First-principles data

With TASK on r2SCAN+rVV10 geometries, we obtain for S-site-doped 2H-MoS2 (P63/mmc) with an atomic ratio Br/(S + Br) of 1.56% (5.8×10²⁰ cm⁻³) (3D bulk layered phase, charge-neutral ordered dopants, undoped r2SCAN+rVV10 cell, dopant site with only a mirror plane (m), no spin-orbit) (remark: not checked against measurements; another form is close in energy, and other methods may prefer it) an energy of the conduction valley at K relative to the valley between Γ and K (undoped host) of -0.072 eV and a change on doping in the energy of the conduction valley at K relative to the valley between Γ and K of 0.032 eV.
Calculations on Mo-site-doped 2H-MoS2 (P63/mmc) with an atomic ratio Nb/(Mo + Nb) of 3.12% (5.8×10²⁰ cm⁻³) (neutral dopants periodically arranged in the layered bulk, cell fixed to the undoped r2SCAN+rVV10 one, spin-orbit interaction omitted) with TASK on r2SCAN+rVV10 geometries (remark: not checked against measurements) yield an energy of the conduction valley at K relative to the valley between Γ and K (undoped host) of -0.072 eV and a change on doping in the energy of the conduction valley at K relative to the valley between Γ and K of 0.016 eV.